Simulation summary

transition-state theory on RPBE with r²SCAN+rVV10's prefactor run on single Co adatom on one layer of pseudomorphic Rh on Ru(0001) (remark: not checked against measurements; the added element's arrangement is assumed; only a scale, as the barrier is under 3 kT) finished: per-path rate constant for hopping in the lowest-barrier direction at 400 °C = 1e+11 s⁻¹
transition-state theory on PBEsol with r²SCAN+rVV10's prefactor run on Ni/W(110) (single adatom) (remark: the same calculation in r2SCAN+rVV10 missed its lab check on barriers) finished: per-path rate constant for hopping in the lowest-barrier direction at 25 °C = 2700 s⁻¹, per-path rate constant for hopping in the lowest-barrier direction at 100 °C = 140000 s⁻¹, per-path rate constant for hopping in the lowest-barrier direction at 250 °C = 1.3e+07 s⁻¹, per-path rate constant for hopping in the lowest-barrier direction at 400 °C = 1.5e+08 s⁻¹
transition-state theory on PBEsol with r²SCAN+rVV10's prefactor run on a single F adatom on Cu(111) (remark: the same calculation in r2SCAN+rVV10 missed its lab check on barriers; only a scale, as the barrier is under 3 kT) finished: per-path rate constant for hopping in the lowest-barrier direction at 250 °C = 4.1e+11 s⁻¹, per-path rate constant for hopping in the lowest-barrier direction at 400 °C = 6.6e+11 s⁻¹
transition-state theory on r²SCAN+rVV10 run on homoepitaxial Rh adatom on Rh(100) (remark: this method missed its lab check on barriers; the program warned about an electronic state) finished: per-path rate constant for hopping in the lowest-barrier direction at 25 °C = 0.00039 s⁻¹, per-path rate constant for hopping in the lowest-barrier direction at 100 °C = 0.59 s⁻¹, per-path rate constant for hopping in the lowest-barrier direction at 250 °C = 2500 s⁻¹, per-path rate constant for hopping in the lowest-barrier direction at 400 °C = 260000 s⁻¹
transition-state theory on RPBE run on single Cu adatom on C-covered Co(0001) (θ_C = 0.25 ML) (remark: not checked against measurements; the added element's arrangement is assumed) finished: per-path rate constant for hopping in the lowest-barrier direction at 25 °C = 3.6e+09 s⁻¹, per-path rate constant for hopping in the lowest-barrier direction at 100 °C = 1.4e+10 s⁻¹, per-path rate constant for hopping in the lowest-barrier direction at 250 °C = 6.3e+10 s⁻¹
transition-state theory on HSE06//r²SCAN+rVV10 with r²SCAN+rVV10's prefactor run on single Ti adatom on clean Si(100)-p(2×2) with buckled dimers (remark: the same calculation in r2SCAN+rVV10 missed its lab check on barriers; assumes that the spin changes freely along the path) finished: per-path rate constant for hopping in the lowest-barrier direction at 25 °C = 0.00015 s⁻¹, per-path rate constant for hopping in the lowest-barrier direction at 100 °C = 0.35 s⁻¹, per-path rate constant for hopping in the lowest-barrier direction at 250 °C = 2500 s⁻¹, per-path rate constant for hopping in the lowest-barrier direction at 400 °C = 350000 s⁻¹
transition-state theory on RPBE with r²SCAN+rVV10's prefactor run on single Cu adatom on 1.5% biaxially tensile-strained Ir(111) (remark: not checked against measurements; only a scale, as the barrier is under 3 kT) finished: per-path rate constant for hopping in the lowest-barrier direction at 400 °C = 2.1e+11 s⁻¹
transition-state theory on r²SCAN+rVV10 run on a single Ru adatom on one layer of pseudomorphic Ru on Ta(110) (remark: not checked against measurements; the adatom is partly embedded, or the surface buckles under it; the slab's magnetism may be an artefact; the clean slab's structure differs between functionals; the added element's arrangement is assumed; the prefactor is assumed, and may be tenfold off) finished: per-path rate constant for hopping in the lowest-barrier direction at 25 °C = 30000 s⁻¹, per-path rate constant for hopping in the lowest-barrier direction at 100 °C = 1.8e+06 s⁻¹, per-path rate constant for hopping in the lowest-barrier direction at 250 °C = 2e+08 s⁻¹, per-path rate constant for hopping in the lowest-barrier direction at 400 °C = 2.9e+09 s⁻¹
transition-state theory on rev-vdW-DF2 with r²SCAN+rVV10's prefactor run on single Si adatom on bare CoSi2(111), ending in a Si-Co-Si trilayer (remark: the same calculation in r2SCAN+rVV10 missed its lab check on barriers) finished: per-path rate constant for hopping in the lowest-barrier direction at 25 °C = 2000 s⁻¹, per-path rate constant for hopping in the lowest-barrier direction at 100 °C = 170000 s⁻¹, per-path rate constant for hopping in the lowest-barrier direction at 250 °C = 2.6e+07 s⁻¹, per-path rate constant for hopping in the lowest-barrier direction at 400 °C = 4.4e+08 s⁻¹
transition-state theory on RPBE with r²SCAN+rVV10's prefactor run on a single Rh adatom on TiN(111), with a full layer of O in the places of the next N (remark: the same calculation in r2SCAN+rVV10 missed its lab check on barriers; an idealized termination; only a scale, as the barrier is under 3 kT) finished: per-path rate constant for hopping in the lowest-barrier direction at 400 °C = 2.3e+11 s⁻¹
transition-state theory on PBEsol with r²SCAN+rVV10's prefactor run on single Co adatom on Mo(110) with Al in a quarter of its top layer (remark: not checked against measurements; functionals disagree on its spin; the added element's arrangement is assumed) finished: per-path rate constant for hopping in the lowest-barrier direction at 25 °C = 0.034 s⁻¹, per-path rate constant for hopping in the lowest-barrier direction at 100 °C = 20 s⁻¹, per-path rate constant for hopping in the lowest-barrier direction at 250 °C = 28000 s⁻¹, per-path rate constant for hopping in the lowest-barrier direction at 400 °C = 1.5e+06 s⁻¹
transition-state theory on PBEsol with r²SCAN+rVV10's prefactor run on Au/Al(111) (single adatom) (remark: the same calculation in r2SCAN+rVV10 missed its lab check on barriers) finished: per-path rate constant for hopping in the lowest-barrier direction at 25 °C = 2.8e+10 s⁻¹, per-path rate constant for hopping in the lowest-barrier direction at 100 °C = 6.1e+10 s⁻¹
transition-state theory on PBEsol with r²SCAN+rVV10's prefactor run on a single Ru adatom on monolayer h-BN (remark: the same calculation in r2SCAN+rVV10 missed its lab check on barriers) finished: per-path rate constant for hopping in the lowest-barrier direction at 25 °C = 13000 s⁻¹, per-path rate constant for hopping in the lowest-barrier direction at 100 °C = 630000 s⁻¹, per-path rate constant for hopping in the lowest-barrier direction at 250 °C = 5.3e+07 s⁻¹, per-path rate constant for hopping in the lowest-barrier direction at 400 °C = 6.1e+08 s⁻¹
transition-state theory on rev-vdW-DF2 with r²SCAN+rVV10's prefactor run on single Ru atom adsorbed on monolayer MoS2 (remark: the same calculation in r2SCAN+rVV10 missed its lab check on barriers) finished: per-path rate constant for hopping in the lowest-barrier direction at 25 °C = 0.00068 s⁻¹, per-path rate constant for hopping in the lowest-barrier direction at 100 °C = 1.1 s⁻¹, per-path rate constant for hopping in the lowest-barrier direction at 250 °C = 5000 s⁻¹, per-path rate constant for hopping in the lowest-barrier direction at 400 °C = 530000 s⁻¹
transition-state theory on r²SCAN+rVV10 with PBEsol's prefactor run on Al/Ti(0001) (single adatom) (remark: this method missed its lab check on barriers; only a scale, as the barrier is under 3 kT) finished: per-path rate constant for hopping in the lowest-barrier direction at 25 °C = 1.6e+12 s⁻¹, per-path rate constant for hopping in the lowest-barrier direction at 100 °C = 1.9e+12 s⁻¹, per-path rate constant for hopping in the lowest-barrier direction at 250 °C = 2.4e+12 s⁻¹, per-path rate constant for hopping in the lowest-barrier direction at 400 °C = 2.8e+12 s⁻¹